{"compound": "ScIn3O6", "space_group": "R-3", "method": "GGA-PBEsol", "remark": "doubtful: it includes the strain energy of another functional's geometry", "relative energy E_rel (reference: R3 ordering) [meV/atom]": -7.038}
{"compound": "ordered Al1.5Ga0.5O3", "space_group": "#148", "system": "R-3 chemical order, 29% hetero-pairs", "method": "MACE-MPA-0 (machine-learned potential)", "relative energy E_rel (reference: R3 ordering) [meV/atom]": 2.713}
{"compound": "In3GaO6", "space_group": "R-3", "system": "R-3 order with 12% unlike pairs", "method": "WC", "remark": "doubtful: it includes the strain energy of another functional's geometry", "relative energy E_rel (reference: R3 ordering) [meV/atom]": 8.889}
{"compound": "ordered ScIn0.5Ga0.5O3", "space_group": "#148", "system": "R-3 chemical order, 0% hetero-pairs", "method": "GGA-PBEsol", "relative energy E_rel (reference: R3 ordering) [meV/atom]": 7.659}
{"compound": "ordered In0.5Ga1.5O3", "space_group": "#148", "system": "R-3 chemical order, 12% hetero-pairs", "method": "MACE-MPA-0 (machine-learned potential)", "relative energy E_rel (reference: R3 ordering) [meV/atom]": 2.782}